Calculated properties

Compound & Symmetry & Case & Functional & Remark & Result \\
\hline
gas-phase dissociation PH2Et → PH2 + C2H5 & - & - & B2GP-PLYP-D3(BJ)//ωB97X-D3(BJ) & not checked against measurements & bond dissociation energy at 0 K 2.85 eV \\
gaseous SiCl2(OtBu) & - & name: (tert-butoxo)dichlorosilicon & B2GP-PLYP-D3(BJ)//ωB97X-D3(BJ) & not checked against measurements & vertical ionization energy 8.27 eV; adiabatic ionization energy 6.88 eV; vertical electron affinity 1.22 eV; adiabatic electron affinity 2.35 eV; anion vertical detachment energy 3.32 eV \\
missing Rh atom in the fcc Rh(100) surface & - & surface reconstruction not considered & RPBE & the same calculation in r2SCAN missed its lab check on pure metals' adatoms & migration barrier 0.99 eV; activation energy of diffusion, formation plus migration 1.55 eV \\
tetragonal (P42/nmc) HfO2 with Si on 6.25% of the cation sites & - & clamped to the polar phase's (111) plane at -1% biaxial strain, in its own lowest orientation, one quasi-random Hf30Si2O64 cell & DFT-PBEsol & not checked against measurements; the tetragonal cell is distorted, and is tetragonal only on average & mean optical permittivity 5.00 \\
S on Ga's site in free-standing monolayer GaS & - & - & dielectric-dependent range-separated hybrid r2SCAN & a further charge may be stable & most stable charge with Fermi level in mid gap -1 e; highest stable charge 1 e; lowest stable charge -2 e \\
trigonal MoNiP$_8$ & P-31c & crystal structure from r2SCAN & PBEsol + Boltzmann transport with a constant mean free path & the same calculation in r2SCAN missed its lab check; the mean Hall coefficient's sign depends on the scattering that is assumed & ordinary weak-field Hall coefficient at 295 K (negative if electron-like) (field along a) -16.6 ×10⁻¹⁰ m³/C; ordinary weak-field Hall coefficient at 295 K (negative if electron-like) (field along c) -11.3 ×10⁻¹⁰ m³/C; ordinary weak-field Hall coefficient at 295 K (negative if electron-like) (averaged over directions) -14.8 ×10⁻¹⁰ m³/C \\
α-Al$_2$O$_3$ & R-3c & N at an interstitial site & DFT-HSE06 & a lower state may be missing; the guest may have taken a host atom's site; the host's gap may be too narrow; this method missed its lab check & transition level above valence band (-1/-3) 5.05 eV; transition level below conduction band (-1/-3) 3.06 eV \\
hydroxylated (-111) surface of monoclinic HfO$_2$ with 2.3 terminal OH/nm² and 2.3 bridging OH/nm² & - & band of the Hf-Cl stretch of Cl bonded to Hf (one mode per cell) at the reacting site after the step (O)2HfCl2* + H2O → (O)2HfCl(OH)* + HCl (earlier: HfCl4 binds at O-H and loses Cl as HCl, then the grafted group loses Cl as HCl to another O-H), lateral cell size 1.3 nm² & rev-vdW-DF2 & not checked against measurements; the product may have lower forms; less sure, as it couples to atoms that were held & infrared intensity (per cell, field normal to the surface) 19 km/mol \\
monoclinic ZrO2 & P21/c & interstitial Zr, charge -1, spin 1/2, about C1 symmetry & PBEsol on HSE06 geometries & - & net spin on all the O atoms 0.28 electrons; net spin on all the Zr atoms 0.72 electrons \\
a-SiO$_2$ slab with 4.1 surface OH per nm² & - & reaction O-H* + AlMe2(OiPr) → O-AlMe(OiPr)* + CH4 (AlMe2(OiPr) = isopropoxodimethylaluminium) at a full inhibitor layer of (dimethylamino)trimethylsilane (bound by SiMe3(NMe2) + H* → SiC3H9* + C2H7N; 2.8 per nm²), less one molecule per cell,, surface cell area 1.45 nm², p = 10 Pa & transition-state theory on r2SCAN+rVV10 & not checked against measurements; an unconfirmed saddle; one patch of a glass that a learned potential made; the slab has a lower form; with estimated vibrations & log10 of the prefactor of the reaction from the adsorbed state in s⁻¹ (250 °C) 13.1; log10 of the rate constant of the reaction from the adsorbed state in s⁻¹ (250 °C) 6.9 \\
orthorhombic K & Cmcm & relaxed using the r2SCAN functional, a the shortest axis and c the longest & LAK & in the main functional it relaxed into a higher symmetry & ballistic conductance per area (across the (111) plane) 0.327 ×10¹⁵ S/m² \\
tetragonal ZrCuSiAs & P4/nmm & crystal structure from r2SCAN & r2SCAN with spin–orbit coupling & - & mean Fermi velocity 6.99 ×10⁵ m/s \\
the reactant complex of the gas-phase ligand exchange AlCl3 + SiH(CH3)3 → AlHCl2 + SiCl(CH3)3 & - & singlet & PBE0-D3(BJ)//ωB97X-D3(BJ) & not checked against measurements & enthalpy at 298 K relative to the separated reactants -65.0 kJ/mol \\
sigma-5 (210)[001] symmetric tilt grain boundary in fcc Cu with Mo impurity & - & solute at the most compressed Cu site of the GB, 1 atom per 0.86 nm² & DFT-r2SCAN & this method missed its lab check & segregation energy from a substitutional site in bulk Cu (negative if bound) -0.07 eV \\
tetragonal (P42/nmc) HfO2 with La on 6.25% of the cation sites and compensating vacancies on 1.56% of the O sites & - & clamped to the polar phase's (111) plane at +1% biaxial strain, in its own lowest orientation, one quasi-random Hf30La2O63 cell & r2SCAN+rVV10 & not checked against measurements; the tetragonal cell is distorted, and is tetragonal only on average & theoretical band gap (counting any defect levels) 4.79 eV \\
two-atom system of uncharged P and I in free space & - & lowest-energy electronic state found & scalar-relativistic r2SCAN & - & highest occupied orbital energy (1.2 Å apart) -3.74 eV; highest occupied orbital energy (1.3 Å apart) -3.84 eV; highest occupied orbital energy (1.4 Å apart) -3.96 eV; highest occupied orbital energy (1.5 Å apart) -4.12 eV; highest occupied orbital energy (1.6 Å apart) -4.31 eV; highest occupied orbital energy (1.8 Å apart) -4.72 eV \\
gaseous ZrCl2(NH2) & - & name: amidodichlorozirconium & ωB97M-V without VV10//ωB97X-D3(BJ) & not checked against measurements & mean static electronic polarizability 12.5 Å³ \\
SiBr$_3$Cl/Mo$_3$Si(110) (Si-terminated) & - & - & detailed balance with unit sticking on optB88-vdW//rev-vdW-DF2 & the same calculation in rev-vdW-DF2 missed its lab check on binding energies & log10 of the desorption rate constant in s⁻¹ (200 °C) 10.0; log10 of the desorption rate constant in s⁻¹ (300 °C) 11.1; log10 of the desorption rate constant in s⁻¹ (400 °C) 11.9 \\
SiH3CH3 adsorbed on Si-terminated CoSi2(111) & - & - & detailed balance with unit sticking on r2SCAN+rVV10//rev-vdW-DF2 & the same calculation in rev-vdW-DF2 missed its lab check on binding energies & log10 of the desorption rate constant in s⁻¹ (200 °C) 12.2; log10 of the desorption rate constant in s⁻¹ (300 °C) 12.6; log10 of the desorption rate constant in s⁻¹ (400 °C) 12.8 \\
germanium-doped 4H-SiC (P6_3mc) containing 1.3×10²¹ cm⁻³ of substitutional Ge_C (2.78% of that sublattice) & - & neutral dopant in a periodic supercell, quasi-cubic site with 4 Si neighbors, undoped r2SCAN lattice parameters, 3m site symmetry, without SOC & LAK on r2SCAN geometries & not checked against measurements; another form is close in energy, and other methods may prefer it & dopant scattering potential for electrons (rms matrix element times cell volume, between states 0.79 Å⁻¹ apart and 0.40 eV from the band edge) 14 eV Å³ \\
bare (110) face of molybdenum & - & reaction MoO2Cl2 → MoO2Cl* + Cl* at a full inhibitor layer of 3-hexyne (bound by hexyne → C6H9* + ½ H2; 3.3 per nm²), surface cell area 1.54 nm², p = 10 Pa & transition-state theory on r2SCAN+rVV10 & not checked against measurements; from a constrained structure, not a true saddle; the top may be a constrained point on the way into the layer; with estimated vibrations & log10 of the reverse rate constant in s⁻¹ (400 °C) -5.0; log10 of the reaction probability per collision (400 °C) -3.5 \\
monoclinic PtI$_3$ & C2/c & - & optB88-vdW//rev-vdW-DF2 & not checked against measurements & formation energy (from solid Pt and I₂ gas) -0.49 eV/atom \\
5-coordinate surface site on α-AlF$_3$(01-12) & - & reaction Al* + 3 F* + Sn(acac)2(g) → Al vacancy + AlF2(acac)(g) + SnF(acac)(g) at a top Al atom (originally bonded to 5 F), lateral cell area of 1.92 nm² & r2SCAN+rVV10 & this method missed its lab check on which materials etch & overall reaction energy per atom removed 4.27 eV \\
hexagonal SnNbS$_2$ & P6$_3$/mmc & crystal structure from r2SCAN & PBEsol + Boltzmann transport with a constant relaxation time & the same calculation in r2SCAN missed its lab check on Hall coefficients for a constant mean free path; the mean Hall coefficient's sign depends on the scattering that is assumed; so anisotropic that a polycrystal's value can lie far from the mean & ordinary weak-field Hall coefficient at 295 K (negative if electron-like) (field along a) 1.82 ×10⁻¹⁰ m³/C; ordinary weak-field Hall coefficient at 295 K (negative if electron-like) (field along c) 0.470 ×10⁻¹⁰ m³/C; ordinary weak-field Hall coefficient at 295 K (negative if electron-like) (averaged over directions) 1.37 ×10⁻¹⁰ m³/C \\
bare (0001) face of ruthenium & - & (diisopropylamino)silane adsorbed on a full inhibitor layer of butanethiol (bound by BuSH → C4H9S* + ½ H2; 5.7 per nm²), surface cell area 1.57 nm², p = 10 Pa & transition-state theory on r2SCAN+rVV10 & not checked against measurements; with estimated vibrations & log10 of the equilibrium fractional coverage by the intact molecule, ignoring reactions (250 °C) -10.6 \\
beta-Ga$_2$O$_3$ & C2/m & oxygen vacancies, orientation-averaged, oxygen site of coordination number 4, charge state +2, defects at 1E20/cm3, phonon scattering by carriers ignored & r2SCAN + T-matrix and Boltzmann transport & this method missed its lab check on dopants that give free carriers; the defect's scattering is probably a little low; a lower structure may have been missed; this charge state may not be the stable one & lattice thermal conductivity at 300 K (free paths limited by boundaries to 20 nm) 5.23 W/(m K); lattice thermal conductivity at 300 K (free paths limited by boundaries to 100 nm) 8.16 W/(m K); lattice thermal conductivity at 300 K (free paths limited by boundaries to 1000 nm) 12.3 W/(m K) \\
amorphous In-Ga-Zn-O (In:Ga:Zn = 3:1:1) & - & In atom (bonded to 6 O; 3.11 Å from the defect) at interstitial H (charge -1; as a hydroxyl; nearest metals In at 2.5 Å, Zn at 2.7 Å, In at 2.7 Å, In at 2.8 Å and Zn at 3.1 Å) & HSE06 on r2SCAN geometries & such values missed their lab check, which had only other elements; a learned potential made the glass; it may ionize in a larger cell; metals trap two of the electrons, and in HSE06 such forms are almost never as stable as charge +1 & quadrupole coupling C_Q of ¹¹⁵In -116 MHz \\
γ-InSe & - & Sn replacing Se, Wyckoff 3a site, 3-fold coordinated by In, mean neighbour distance 2.65 Å & DFT-HSE06 & - & zero phonon line (hole capture at charge -1) 0.75 eV; relaxation energy (hole capture at charge -1) 0.21 eV; mean phonon energy (hole capture at charge -1) 12 meV; lower bound on the Huang Rhys factor (hole capture at charge -1) 17.4; classical barrier to nonradiative capture (hole capture at charge -1) 0.36 eV; emission peak if radiative (hole capture at charge -1) 0.54 eV \\
lone tin atom on a free-standing one-layer 1T-PtSe$_2$ membrane with one missing Se atom in the top face & - & deposited from above, final relaxed position, 47 atoms in the periodic sheet & r2SCAN+rVV10 & - & highest filled level relative to the vacuum (on the atom's side) -5.51 eV; lowest empty level relative to the vacuum (on the atom's side) -5.01 eV \\
interstitial Cl in amorphous InGaZnO4 (cooled at 3 K/ps) & - & at a site where it rests at charge -1 as a chloride ion, with Cl bonded to Zn at 2.29 Å, Zn at 2.46 Å, Fermi level at the conduction band minimum, against ½Cl2 & HISS & a learned potential made the glass; not checked against measurements; one site in one model & formation energy (charge -1) -1.50 eV \\
gas-phase ion-pair formation e⁻ + ZnEt(vinyl) → ZnEt⁺ + C2H3⁻ + e⁻ & - & - & B2GP-PLYP-D3(BJ)//ωB97X-D3(BJ) & not checked against measurements & thermochemical threshold energy at 0 K 9.71 eV \\
amorphous In-Ga-Zn-O (In:Ga:Zn = 1:3:6) & - & In atom (neighbours O at 2.12, 2.13, 2.18, 2.24, 2.25 and 2.33 Å; nearest metal Zn at 2.94 Å; 4.27 Å from the defect) at an O vacancy (charge +1; the missing O was bonded to 1 Ga and 3 Zn; nearest metals Ga at 1.7 Å, Zn at 2.1 Å, Zn at 2.4 Å, Zn at 2.7 Å and Zn at 3.3 Å) & DFT-r2SCAN & a learned potential made the glass; this form is never the stable one in HSE06 & net s spin on the atom (in its PAW sphere) 0.004 electrons; net p spin on the atom (in its PAW sphere) 0.002 electrons; net d spin on the atom (in its PAW sphere) 0.001 electrons \\